crystal  system  method  length of the C–Sr bond formed in the reaction, in the product geometry [Å]
SrF2 (111)  ligand transfer F* + AlCl(CH3)2 → CH3* + AlFCl(CH3), which hands CH3 to a top Sr atom (originally bonded to 7 F), 1.29 nm² cell  r²SCAN+rVV10  2.85